## Ca$_4$BiSbO in I4mm
GW (G0W0 from r2SCAN) results
calculated band gap: 2.06 eV

## HfTi$_2$Fe$_3$ intermetallic in P4/mmm
r2SCAN results
calculated band gap: 0.00 eV